Crystal  Symmetry  Case  Theory  Remark  Result
orthorhombic InBa2SbS5  Cmc21  electrons as charge carriers  r2SCAN with spin–orbit coupling  -  Seebeck coefficient S at T = 600 K and doping concentration 1e+18 cm⁻³ -637 uV/K; Seebeck coefficient S at T = 600 K and doping concentration 1e+19 cm⁻³ -439 uV/K; Seebeck coefficient S at T = 600 K and doping concentration 1e+20 cm⁻³ -245 uV/K; Seebeck coefficient S at T = 600 K and doping concentration 1e+21 cm⁻³ -71 uV/K
orthorhombic MgSiN2  Pna21  holes  HSE06 with spin–orbit coupling  -  Seebeck coefficient S at T = 600 K and doping concentration 1e+18 cm⁻³ 734 uV/K; Seebeck coefficient S at T = 600 K and doping concentration 1e+19 cm⁻³ 536 uV/K; Seebeck coefficient S at T = 600 K and doping concentration 1e+20 cm⁻³ 339 uV/K; Seebeck coefficient S at T = 600 K and doping concentration 1e+21 cm⁻³ 157 uV/K
KBiO2  C2/c  electrons  r2SCAN with spin–orbit coupling  -  Seebeck coefficient S at T = 600 K and doping concentration 1e+18 cm⁻³ -543 uV/K; Seebeck coefficient S at T = 600 K and doping concentration 1e+19 cm⁻³ -346 uV/K; Seebeck coefficient S at T = 600 K and doping concentration 1e+20 cm⁻³ -161 uV/K; Seebeck coefficient S at T = 600 K and doping concentration 1e+21 cm⁻³ -45 uV/K
monoclinic Ti2ZrO6  Cm  electrons as charge carriers  HSE06 with spin–orbit coupling  -  Seebeck coefficient S at T = 600 K and doping concentration 1e+18 cm⁻³ -719 uV/K; Seebeck coefficient S at T = 600 K and doping concentration 1e+19 cm⁻³ -521 uV/K; Seebeck coefficient S at T = 600 K and doping concentration 1e+20 cm⁻³ -324 uV/K; Seebeck coefficient S at T = 600 K and doping concentration 1e+21 cm⁻³ -137 uV/K
Cs(NH3)NH2  Pnma  electrons  HSE06 with spin–orbit coupling  -  Seebeck coefficient S at T = 600 K and doping concentration 1e+18 cm⁻³ -475 uV/K; Seebeck coefficient S at T = 600 K and doping concentration 1e+19 cm⁻³ -280 uV/K; Seebeck coefficient S at T = 600 K and doping concentration 1e+20 cm⁻³ -111 uV/K
BiCdS2Br  C2/m  holes  r2SCAN with spin–orbit coupling  -  Seebeck coefficient S at T = 600 K and doping concentration 1e+18 cm⁻³ 715 uV/K; Seebeck coefficient S at T = 600 K and doping concentration 1e+19 cm⁻³ 518 uV/K; Seebeck coefficient S at T = 600 K and doping concentration 1e+20 cm⁻³ 325 uV/K; Seebeck coefficient S at T = 600 K and doping concentration 1e+21 cm⁻³ 151 uV/K
half-Heusler HfRhSb  F-43m  electrons  HSE06 with spin–orbit coupling  -  Seebeck coefficient S at T = 600 K and doping concentration 1e+18 cm⁻³ -725 uV/K; Seebeck coefficient S at T = 600 K and doping concentration 1e+19 cm⁻³ -527 uV/K; Seebeck coefficient S at T = 600 K and doping concentration 1e+20 cm⁻³ -330 uV/K; Seebeck coefficient S at T = 600 K and doping concentration 1e+21 cm⁻³ -146 uV/K
tetragonal AgBO2  I-42d  positive charge carriers (holes)  HSE06 with spin–orbit coupling  -  Seebeck coefficient S at T = 600 K and doping concentration 1e+18 cm⁻³ 845 uV/K; Seebeck coefficient S at T = 600 K and doping concentration 1e+19 cm⁻³ 647 uV/K; Seebeck coefficient S at T = 600 K and doping concentration 1e+20 cm⁻³ 450 uV/K; Seebeck coefficient S at T = 600 K and doping concentration 1e+21 cm⁻³ 262 uV/K
monoclinic Y2SrF8  C2/m  positive charge carriers (holes)  HSE06 with spin–orbit coupling  The holes are so heavy that they may hop rather than move in bands, which the calculation assumes  Seebeck coefficient S at T = 600 K and doping concentration 1e+18 cm⁻³ 821 uV/K; Seebeck coefficient S at T = 600 K and doping concentration 1e+19 cm⁻³ 623 uV/K; Seebeck coefficient S at T = 600 K and doping concentration 1e+20 cm⁻³ 424 uV/K; Seebeck coefficient S at T = 600 K and doping concentration 1e+21 cm⁻³ 227 uV/K
triclinic GaInZnSe2S2  P1  electrons as charge carriers  r2SCAN with spin–orbit coupling  -  Seebeck coefficient S at T = 600 K and doping concentration 1e+18 cm⁻³ -381 uV/K; Seebeck coefficient S at T = 600 K and doping concentration 1e+19 cm⁻³ -194 uV/K; Seebeck coefficient S at T = 600 K and doping concentration 1e+20 cm⁻³ -64 uV/K
trigonal TiBaTeO6  P312  positive charge carriers (holes)  HSE06 with spin–orbit coupling  -  Seebeck coefficient S at T = 600 K and doping concentration 1e+18 cm⁻³ 789 uV/K; Seebeck coefficient S at T = 600 K and doping concentration 1e+19 cm⁻³ 591 uV/K; Seebeck coefficient S at T = 600 K and doping concentration 1e+20 cm⁻³ 393 uV/K; Seebeck coefficient S at T = 600 K and doping concentration 1e+21 cm⁻³ 200 uV/K
monoclinic SnAgAsTe3  P21/m  positive charge carriers (holes)  HSE06 with spin–orbit coupling  -  Seebeck coefficient S at T = 600 K and doping concentration 1e+18 cm⁻³ 272 uV/K; Seebeck coefficient S at T = 600 K and doping concentration 1e+19 cm⁻³ 421 uV/K; Seebeck coefficient S at T = 600 K and doping concentration 1e+20 cm⁻³ 236 uV/K; Seebeck coefficient S at T = 600 K and doping concentration 1e+21 cm⁻³ 67 uV/K
ZnSiP  C2/m  electrons  r2SCAN with spin–orbit coupling  The undoped crystal's own electrons and holes change the coefficient by 10 μV/K or more up to 10¹⁹ per cm³ at 300 K, up to 10¹⁹ at 600 K and up to 10²⁰ at 900 K, and the second set's often at heavier doping and lower temperature too. Those values hang on the overlap, and on giving electrons and holes the same relaxation time. r2SCAN can close a real gap. HSE06 gives these bands a gap of 0.37 eV  Seebeck coefficient S at T = 600 K and doping concentration 1e+18 cm⁻³ -24 uV/K; Seebeck coefficient S at T = 600 K and doping concentration 1e+19 cm⁻³ -57 uV/K; Seebeck coefficient S at T = 600 K and doping concentration 1e+20 cm⁻³ -121 uV/K; Seebeck coefficient S at T = 600 K and doping concentration 1e+21 cm⁻³ -83 uV/K
monoclinic K2CdN12  C2/m  positive charge carriers (holes)  r2SCAN with spin–orbit coupling  -  Seebeck coefficient S at T = 600 K and doping concentration 1e+18 cm⁻³ 776 uV/K; Seebeck coefficient S at T = 600 K and doping concentration 1e+19 cm⁻³ 578 uV/K; Seebeck coefficient S at T = 600 K and doping concentration 1e+20 cm⁻³ 380 uV/K; Seebeck coefficient S at T = 600 K and doping concentration 1e+21 cm⁻³ 184 uV/K
monoclinic CoSb2  P21/c  electrons  r2SCAN with spin–orbit coupling  The undoped crystal's own electrons and holes change the coefficient by 10 μV/K or more up to 10²¹ per cm³ at 300 K, up to 10²¹ at 600 K and up to 10²¹ at 900 K, and the second set's often at heavier doping and lower temperature too. Those values, of which some even have their sign reversed, hang on the overlap, and on giving electrons and holes the same relaxation time. HSE06 gives these bands no gap  Seebeck coefficient S at T = 600 K and doping concentration 1e+18 cm⁻³ -1 uV/K; Seebeck coefficient S at T = 600 K and doping concentration 1e+19 cm⁻³ -3 uV/K; Seebeck coefficient S at T = 600 K and doping concentration 1e+20 cm⁻³ -23 uV/K; Seebeck coefficient S at T = 600 K and doping concentration 1e+21 cm⁻³ -96 uV/K
trigonal GaAgBaF6  P312  positive charge carriers (holes)  r2SCAN with spin–orbit coupling  The holes are so heavy that they may hop rather than move in bands, which the calculation assumes  Seebeck coefficient S at T = 600 K and doping concentration 1e+18 cm⁻³ 866 uV/K; Seebeck coefficient S at T = 600 K and doping concentration 1e+19 cm⁻³ 667 uV/K; Seebeck coefficient S at T = 600 K and doping concentration 1e+20 cm⁻³ 469 uV/K; Seebeck coefficient S at T = 600 K and doping concentration 1e+21 cm⁻³ 269 uV/K
Rh2O3(II)  -  electrons as charge carriers  r2SCAN with spin–orbit coupling  The undoped crystal's own electrons and holes change the coefficient by 10 μV/K or more up to 10¹⁹ per cm³ at 900 K, and the second set's often at heavier doping and lower temperature too. Those values hang on the gap, and on giving electrons and holes the same relaxation time. r2SCAN usually makes a gap too narrow. HSE06 gives these bands a gap of 2.53 eV  Seebeck coefficient S at T = 600 K and doping concentration 1e+18 cm⁻³ -718 uV/K; Seebeck coefficient S at T = 600 K and doping concentration 1e+19 cm⁻³ -522 uV/K; Seebeck coefficient S at T = 600 K and doping concentration 1e+20 cm⁻³ -326 uV/K; Seebeck coefficient S at T = 600 K and doping concentration 1e+21 cm⁻³ -149 uV/K
monoclinic ZrAg3F7  Cm  positive charge carriers (holes)  HSE06 with spin–orbit coupling  The holes are so heavy that they may hop rather than move in bands, which the calculation assumes  Seebeck coefficient S at T = 600 K and doping concentration 1e+18 cm⁻³ 852 uV/K; Seebeck coefficient S at T = 600 K and doping concentration 1e+19 cm⁻³ 654 uV/K; Seebeck coefficient S at T = 600 K and doping concentration 1e+20 cm⁻³ 456 uV/K; Seebeck coefficient S at T = 600 K and doping concentration 1e+21 cm⁻³ 256 uV/K
AgScSeS  R3m  electrons  HSE06 with spin–orbit coupling  -  Seebeck coefficient S at T = 600 K and doping concentration 1e+18 cm⁻³ -682 uV/K; Seebeck coefficient S at T = 600 K and doping concentration 1e+19 cm⁻³ -484 uV/K; Seebeck coefficient S at T = 600 K and doping concentration 1e+20 cm⁻³ -288 uV/K; Seebeck coefficient S at T = 600 K and doping concentration 1e+21 cm⁻³ -115 uV/K
cubic NiMgCaH4  P213  electrons as charge carriers  HSE06 with spin–orbit coupling  -  Seebeck coefficient S at T = 600 K and doping concentration 1e+18 cm⁻³ -779 uV/K; Seebeck coefficient S at T = 600 K and doping concentration 1e+19 cm⁻³ -581 uV/K; Seebeck coefficient S at T = 600 K and doping concentration 1e+20 cm⁻³ -383 uV/K; Seebeck coefficient S at T = 600 K and doping concentration 1e+21 cm⁻³ -192 uV/K
triclinic KSb2PO12S2  P-1  positive charge carriers (holes)  HSE06 with spin–orbit coupling  -  Seebeck coefficient S at T = 600 K and doping concentration 1e+18 cm⁻³ 756 uV/K; Seebeck coefficient S at T = 600 K and doping concentration 1e+19 cm⁻³ 558 uV/K; Seebeck coefficient S at T = 600 K and doping concentration 1e+20 cm⁻³ 359 uV/K; Seebeck coefficient S at T = 600 K and doping concentration 1e+21 cm⁻³ 158 uV/K
monoclinic BaSe2F10  C2/c  electrons as charge carriers  r2SCAN with spin–orbit coupling  -  Seebeck coefficient S at T = 600 K and doping concentration 1e+18 cm⁻³ -750 uV/K; Seebeck coefficient S at T = 600 K and doping concentration 1e+19 cm⁻³ -552 uV/K; Seebeck coefficient S at T = 600 K and doping concentration 1e+20 cm⁻³ -354 uV/K; Seebeck coefficient S at T = 600 K and doping concentration 1e+21 cm⁻³ -159 uV/K
cubic ZrCdF6  Fm-3m  electrons as charge carriers  r2SCAN with spin–orbit coupling  -  Seebeck coefficient S at T = 600 K and doping concentration 1e+18 cm⁻³ -538 uV/K; Seebeck coefficient S at T = 600 K and doping concentration 1e+19 cm⁻³ -341 uV/K; Seebeck coefficient S at T = 600 K and doping concentration 1e+20 cm⁻³ -159 uV/K; Seebeck coefficient S at T = 600 K and doping concentration 1e+21 cm⁻³ -42 uV/K
Ba3Hf2O7  I4/mmm  holes  r2SCAN with spin–orbit coupling  -  Seebeck coefficient S at T = 600 K and doping concentration 1e+18 cm⁻³ 818 uV/K; Seebeck coefficient S at T = 600 K and doping concentration 1e+19 cm⁻³ 619 uV/K; Seebeck coefficient S at T = 600 K and doping concentration 1e+20 cm⁻³ 421 uV/K; Seebeck coefficient S at T = 600 K and doping concentration 1e+21 cm⁻³ 227 uV/K